harmonic transition-state theory on r2SCAN+rVV10//rev-vdW-DF2 gives the reaction CH3CH2CH3* → CH3CH2CH2* + H* on Ru(10-11) (remark: the same calculation in rev-vdW-DF2 missed its lab check on barriers) a base-10 logarithm of the forward reaction rate constant in s⁻¹ at 200 °C of 7.7, a base-10 logarithm of the forward reaction rate constant in s⁻¹ at 300 °C of 8.4, a base-10 logarithm of the forward reaction rate constant in s⁻¹ at 400 °C of 9.0, a lg(k_rev/s⁻¹) at 300 °C, site-normalised, unit coverages of 2.4 and a log10 of the reaction probability per incident gas molecule at 300 °C of -1.7.